Simulation summary

When Ta2Re4W (space group C2/m) is calculated with r2SCAN+SOC (remark: doubtful: it includes the strain energy of another functional's geometry), the formation enthalpy is -0.13 eV per atom.
When monoclinic GdScO$_{3}$ (gadolinium scandate) (space group P2$_{1}$/m) is calculated with MACE-MPA-0 (machine-learned potential), the formation enthalpy is -3.60 eV per atom.